Simulation summary

- FeThI (P-3m1): r²SCAN+rVV10 magnetic moment 0.4 μB per atom
- TaVO5 (P2_1/c, monoclinic): r²SCAN electron density of states mass 0.81 m_e, effective density of conduction states at 300 K 1.8e+19 per cm³, distance to the next conduction band 0.09 eV, hole mass 3.2 m_e, hole density of states mass 5.6 m_e, effective density of valence states at 300 K 3.3e+20 per cm³
- Li2TlAlTe4 (I-4, tetragonal): r²SCAN+rVV10 field gradient Vzz (Te) -35.6 ×10²¹ V/m², field gradient's asymmetry (Te) 0.89
- CsK2Pt3P2 (R-3m, rhombohedral): r²SCAN+rVV10 resistivity times mean free path along worst axis 48.8 ×10⁻¹⁶ Ω m²
- C24H40N2Si2 (P-1, triclinic): r²SCAN+rVV10 electrons per atom (filled shells, N 2p) 3.6, band centre from the valence band top (filled shells, N 2p) -2.88 eV, electrons per atom (filled shells, H 1s) 0.7, band centre from the valence band top (filled shells, H 1s) -4.94 eV, electrons per atom (filled shells, Si 3p) 1.7, band centre from the valence band top (filled shells, Si 3p) -2.74 eV
- Cs3TlMn2Br9 (P-3m1, trigonal): r²SCAN+U+rVV10 nearest neighbours (Mn–Br) 2.64 Å, nearest neighbours (Tl–Br) 2.92 Å, nearest neighbours (Cs–Br) 3.86 Å
- Ca3Ga4Ge4 (Immm, orthorhombic): r²SCAN field gradient Vzz (Ga) -2.89 ×10²¹ V/m², field gradient's asymmetry (Ga) 0.35, quadrupole coupling size (Ga) 12.0 MHz, highest NQR line (Ga) 6.10 MHz
- Gd3Si2O8Br (Ima2, orthorhombic): r²SCAN shifted to the HSE06 gap refractive index at long wavelengths 1.82, electronic permittivity 3.32, refractive index at 589 nm 1.84, birefringence at long wavelengths 0.008, birefringence at 589 nm 0.008, Abbe number 59